Within r²SCAN+rVV10 with HSE06 band edges, an Ag-on-Ba antisite defect in barium silver scandium selenide BaAgScSe3 [No. 11] (under the most favorable growth conditions for the defect) is found to have a formation energy with Fermi level in mid gap of 0.47 eV.
Within HSE06 hybrid DFT, a F–Ga defect pair (F_O–Ga_In) in c-In2O3 is found to have a net spin moment (charge +1) of 0 μB.
Within r2SCAN meta-GGA, a configurationally random alloy of Ta1−xNbx (x = 0.25) [No. 229] is found to have a mixing energy of -1.8 meV/atom, an interaction parameter of -0.010 eV per shared site, a density of 14.62 g/cm³ and a volume above Vegard's law of 0.1 %.
Within r²SCAN+U, the (0001) surface of tungsten molybdenum fluoride WMoF6 [No. 148] (a half layer of Mo termination above 3 F, from the bulk band edges) is found to have an electron affinity of 2.81 eV.